First-principles data

BLYP gives VNbTi2N4 [R3m] (-1.5% (10-10) biaxial strain) a N(E) within ~0.2 eV of E_F of 0.501 states/eV per atom.

DFT (PBE) predicts that Pt3NiGe2Si2 [Pm] (+2% biaxial strain in the (100) plane) has a N(E) within ~0.2 eV of E_F of 0.331 states/eV per atom, a ΔE vs. the undeformed cell of 6.888 meV/atom and an average in-plane normal stress (+ tensile, − compressive) of 3.123 GPa.

DFT (r2SCAN) gives WNbS4 [P-6m2] a N(E) within ~0.2 eV of E_F of 0.445 states/eV per atom.

TPSS gives WMo3N4 [P-3m1] (-1% biaxial strain in the (0001) plane) a N(E) within ~0.2 eV of E_F of 0.361 states/eV per atom.

DFT (PBEsol) gives SnPbSi [Cm] (on the lattice of SnGeSi) a N(E) within ~0.2 eV of E_F of 0.087 states/eV per atom.

optB88-vdW predicts that 1T-TiTe2 [P-3m1] (at 2 GPa) has a N(E) within ~0.2 eV of E_F of 0.459 states/eV per atom and a ⟨v_F⟩ of 4.768 10⁵ m/s.

DFT (r2SCAN) predicts that a 2D sheet of MoHfS4 has a N(E) within ~0.2 eV of E_F of 0.452 states/eV per atom.

DFT (PBE) gives Sc3BPb [Pm-3m] a N(E) within ~0.2 eV of E_F of 0.275 states/eV per atom.